Calculated properties

* monoclinic zirconia, tantalum-nitrogen pair (Ta<sub>Zr</sub>–N<sub>O</sub>), charge -1, spin 1/2, on the O site with 4 Zr at a mean 2.21 Å, about C1 symmetry, nucleus: Zr with 6 O at 2.07 to 2.32 Å and 1 N at 2.19 Å, 3.26 Å from the atom with the most spin: DD-PBE0 on HSE06 geometries (remark: hardly checked against measurements for such a metal; the isotropic part lacks core polarization) ⁹¹Zr anisotropic hyperfine coupling constant b (A∥ = a + 2b) 2.25 MHz
* Ta(NtBu)(NEt2)3 adsorbed on a free monolayer of WSe2, molecular adsorption, coverage 0.66 nm⁻²: RPBE-D3//r2SCAN+rVV10 (remark: not checked against measurements) E<sub>slab</sub>+ads − E<sub>slab</sub> − E<sub>ads</sub>,free -1.18 eV
* reaction Cu(CH3)* → Cu* + CH3* on Al/Cu-terminated η2-CuAl(001) (axes b < c < a): optB88-vdW//rev-vdW-DF2 (remark: the same calculation in rev-vdW-DF2 missed its lab check) activation barrier relative to the adsorbed reactant 0.58 eV
* hydroxylated α-cristobalite SiO<sub>2</sub>(101) (single silanols, 4.9 OH/nm²), band of the Si-O stretch of OH bonded to Si (mixed with the bend of OH bonded to Si; motion of the slab's own bonds; 6 modes per cell) at the reacting site after the step Hf-O-H* + TiCl4 → Hf-O-TiCl3* + HCl (earlier: HfCl4 binds at O-H and loses Cl as HCl, then H2O replaces the grafted group's Cl with OH, releasing HCl (three times)), lateral cell size 1.6 nm²: PBEsol (remark: not checked against measurements; the product may have lower forms) infrared intensity I<sub>⊥</sub> (per cell, field perpendicular to the surface plane) 180 km/mol
* CH<sub>3</sub>CH(a) → CH<sub>3</sub>(a) + CH(a), Ti<sub>5</sub>Si<sub>3</sub>(0001), Si/Ti termination: RPBE//rev-vdW-DF2 (remark: the program warned about an electronic state) activation barrier relative to the adsorbed reactant 1.18 eV
* five-coordinate site of α-AlF<sub>3</sub>(01-12), ligand transfer F* + NbCl5 → Cl* + NbFCl4, which hands Cl to a top Al atom (originally bonded to 5 F), lateral cell area of 1.92 nm²: r2SCAN+rVV10 (remark: not checked against measurements) energy of the most stable bound configuration located relative to reactants at infinite separation -2.12 eV
* rhombohedral bismuth selenide, Ce dopant on a Bi site: r2SCAN+rVV10 Bader charge of the Ce atom in charge state +1 1.84 e
* amorphous In-Zn oxide (In:Zn = 1:1), 15 O atoms (those within 4 Å of the defect) at an O vacancy holding two H (charge 0; as two H on metals; the missing O was bonded to 3 In and 1 Zn; nearest metals Zn at 1.9 Å, In at 2.1 Å, In at 2.2 Å, In at 2.8 Å and In at 3.0 Å): r²SCAN (remark: not checked against measurements; a learned potential made the glass) average initial-state O 1s BE shift vs. the same atoms in the defect-free cell 0.02 eV